crystal  system  functional  remark  log₁₀ of the net reaction rate per surface site (s⁻¹) at 150 °C, side reactions ignored  log₁₀ of the net reaction rate per surface site (s⁻¹) at 250 °C, side reactions ignored  log₁₀ of the net reaction rate per surface site (s⁻¹) at 350 °C, side reactions ignored  log₁₀ of the net reaction rate per surface site (s⁻¹) at 450 °C, side reactions ignored
amorphous Si3N4 with 4.3 NH2 and 4.3 NH per nm², carrying the product of Mo(PhEt)2 → Mo(PhEt)* + PhEt  reaction Mo(PhEt)* + H2 → Mo(H2)* + PhEt (with further changes of bonds, with the co-reactant's H-H bond parted), 1.16 nm² cell, gas at 10 Pa  transition-state theory on HSE06-D3(BJ)//r2SCAN+rVV10  not checked against measurements; a lower path may exist; its edge-sharing tetrahedra may be unusually reactive; one patch of a glass that a learned potential made; other bonds change too; the precursor's own reaction is doubtful; the saddle covers only part of the step; the slab has a lower form  -15.5  -11.9  -9.4  -7.6